Task: estimate the PET-OMat-S (machine-learned potential) result for Cs4ZnAs2 in R-3m.
Answer: single-crystal elastic constant C11 14.83 GPa, single-crystal elastic constant C12 10.54 GPa, single-crystal elastic constant C13 6.19 GPa, single-crystal elastic constant C33 25.82 GPa and single-crystal elastic constant C44 -2.38 GPa

Q: What does EAM (force field) give for MgAg2Cu in Fm-3m, no. 225?
A: The single-crystal elastic constant C11 is 84.74 GPa, the single-crystal elastic constant C12 is 92.02 GPa and the single-crystal elastic constant C44 is 32.83 GPa.

Task: estimate the SevenNet-l3i5 (machine-learned potential) result for CaPtGe in P213, no. 198.
Answer: single-crystal elastic constant C11 65.96 GPa, single-crystal elastic constant C12 74.29 GPa, single-crystal elastic constant C44 13.09 GPa and frequency of the highest optical mode at Γ in the computed cell 249.1 cm-1

Q: What does BEEF-vdW give for Zn3Al3Ga2 in R-3m, no. 166 (remark: doubtful)?
A: The single-crystal elastic constant C11 is 55.21 GPa, the single-crystal elastic constant C13 is 69.65 GPa, the single-crystal elastic constant C33 is 77.35 GPa and the single-crystal elastic constant C44 is 10.62 GPa.